DFT results

- GaAl₂BP₄ (#6), biaxial ε∥ = +2%, (001) plane: DFT (PBE) strain energy 6.733 meV atom⁻¹, average in-plane stress (tensile positive) 2.912 GPa
- CaPbTe₂ (#123), biaxial ε∥ = +1.6%, (001) plane: PET-MAD-S 1.6 (machine-learned potential) strain energy 5.579 meV atom⁻¹, average in-plane stress (tensile positive) 1.586 GPa
- Sn2GeSiO8 (Pm), -1.5% biaxial strain in the (001) plane: SevenNet-l3i5 (machine-learned potential) strain energy 4.496 meV atom⁻¹, average in-plane stress (tensile positive) -4.529 GPa
- Zn₂SnGeO₆ (#146), biaxial ε∥ = +1.5%, (0001) plane: MACE-MPA-0 (machine-learned potential) strain energy 5.500 meV atom⁻¹, average in-plane stress (tensile positive) 5.191 GPa
- tetragonal lead titanium oxide, biaxial ε∥ = +0.5%, (001) plane: PET-MAD-S 1.6 (machine-learned potential) (remark: doubtful: it relaxed to a cell whose proportions differ from the given one's by over 8%) strain energy 0.289 meV atom⁻¹, average in-plane stress (tensile positive) 0.718 GPa
- Re₃Mn₃In₂C₂ (#99), biaxial ε∥ = +0.5%, (110) plane: SevenNet-l3i5 (machine-learned potential) (remark: not the ground state) strain energy 0.626 meV atom⁻¹, average in-plane stress (tensile positive) 1.461 GPa
- Zr3Si3N8 (R3), +1.2% biaxial strain in the (0001) plane: DFT (PBEsol) strain energy 3.170 meV atom⁻¹, average in-plane stress (tensile positive) 3.543 GPa
- PdNi (R-3m), -0.75% biaxial strain in the (0001) plane: MEAM (force field) strain energy 1.638 meV atom⁻¹, average in-plane stress (tensile positive) -2.718 GPa
- caesium hexafluorosilicate (Cs₂SiF₆) (#225), -2% uniaxial strain parallel to [111]: DFT (PBEsol) strain energy 0.478 meV atom⁻¹, uniaxial stress (tension positive) -0.375 GPa
- WMoS₂Se₂ (#6), +1.5% uniaxial strain parallel to [100]: PBE+D3(BJ) strain energy 2.543 meV atom⁻¹, uniaxial stress (tension positive) 2.908 GPa
- Sr₂ZrSnO₆ (#87), biaxial ε∥ = -0.75%, (100) plane: DFT (PBEsol) strain energy 1.654 meV atom⁻¹, average in-plane stress (tensile positive) -2.415 GPa
- CoNiCu (#44), [010], [100] shear strain component = +2.4%: EAM (force field) strain energy 2.153 meV atom⁻¹, τ 2.548 GPa
- cubic gallium monophosphide, biaxial ε∥ = +1.2%, (001) plane: MACE-MPA-0 (machine-learned potential) strain energy 2.237 meV atom⁻¹, average in-plane stress (tensile positive) 1.423 GPa
- WMoGeSi₃ (#38), biaxial ε∥ = -0.5%, (100) plane: DFT (PBEsol) strain energy 1.235 meV atom⁻¹, average in-plane stress (tensile positive) -2.825 GPa
- SnGeO4 (P2/c), -3.6% biaxial strain in the (100) plane, other dimensions held: r2SCAN meta-GGA strain energy 47.27 meV atom⁻¹, average in-plane stress (tensile positive) -21.71 GPa
- zinc-blende aluminium nitride, (111) biaxial strain, ε∥ = +2%, ε⊥ = 0: PBE+D3(BJ)-ATM strain energy 13.04 meV atom⁻¹, average in-plane stress (tensile positive) 9.559 GPa